Computed values

gold (100) surface, bare before adsorption, with 8.9 × 10¹⁴ Br atoms/cm² adsorbed, 1.34 nm² cell by r2SCAN+rVV10 (remark: a rebuilt layer, which a real surface needn't reach; from a provisional projection) → mean ICOHP of the intact Au–Au back bonds before modification, for surface Au bonded to 1 Br of the added atoms -0.69 eV, mean ICOHP of the intact Au–Au back bonds after modification, for surface Au bonded to 1 added Br -0.69 eV